DFT results

| crystal | space group | case | theory | remark | result | experiment |
|---|---|---|---|---|---|---|
| trigonal In3Pt2 | P-3m1 | point defect As_Pt, 1 of 12 replaced | r2SCAN+SOC | - | density of states N(E) averaged over approximately E_F ± 0.4 eV 0.248 states/eV per atom | - |
| Be2Mg4Te3Se2S | Cm | - | hybrid DFT (HSE06) | - | cell volume per atom 25.6 Å³ per atom | - |
| tetragonal ZrHfSr2O6 | P4/m | - | hybrid DFT (HSE06) | - | photon energy at which the absorption coefficient reaches 10 μm⁻¹ 5.637 eV; reflectivity R(λ = 589 nm) 12.21 %; refractive index at a wavelength of 589 nm 2.074; imaginary part of the refractive index at 589 nm 0.000; refractive index at a wavelength of 193 nm 2.718; imaginary part of the refractive index at 193 nm 0.557 | - |
| monoclinic Co4TiZr3Ge4 | Pm | - | DFT (r2SCAN) | - | average distance d_avg from Zr to the 16 nearest atoms 3.017 Å; average distance d_avg from Ti to the 16 nearest atoms 2.986 Å | - |
| rhombohedral PdMnTe2 | R3m | point defect Bi_Te (next to 3 Mn and 1 Pd), 1 of 14 replaced | MACE-MPA-0 (machine-learned potential) | doubtful: it includes the strain energy of another functional's geometry | substitution energy E_sub 0.98 eV | - |
| tetragonal SnInPd2Sr (100) surface | P4/nmm | 7.0 Å thick film | DFT-PBEsol | - | calculated bandgap 0.00 eV | - |
| CaCoC2O6 | R-3 | neutral Ca-on-Co antisite, 40-atom cell | HSEsol | - | calculated largest E_g near the Fermi energy 4.383 eV; calculated electronic gap between occupied and empty levels 4.383 eV; total spin magnetic moment of the cell 9 Bohr magnetons; highest spin moment of any atom 2.710 Bohr magnetons | - |
| stishovite (SiO2) | P42/mnm | (110) surface, 8.9 Å thick film | BKS (force field) | - | γ_surf 2.99 J/m^2 | SiO2 (amorphous): mean surface energy = 0.259 J/m² (296 K, surface enthalpy, dried precipitated silica gel, heat of solution calorimetry) |
| Ga5Ge | Cmmm | (010) surface, 6.0 Å film | HISS | doubtful | density of states N(E) averaged over approximately E_F ± 0.2 eV 0.439 states/eV per atom | - |
| tetragonal Ni3PtFeMn | P4mm | - | DFT-PBEsol | - | a-axis lattice constant 2.621 Å; c-axis lattice parameter 10.34 Å; mass density 11.27 g/cc; mean nearest-neighbour distance 2.501 Å; separation of the closest pair of atoms 2.463 Å | - |
| YCuSnS3 | Ama2 | Mg substituting for Cu, 1 in 6 | hybrid DFT (HSE06) | - | substitution energy E_sub -0.05 eV | - |
| triclinic Au10Pd2Ca | P-1 | neutral point defect V_Au (14-fold site), supercell size: 26 atoms, reference: pure elements | hybrid DFT (HSE06) | doubtful: it includes the strain energy of another functional's geometry | formation enthalpy 0.62 eV | - |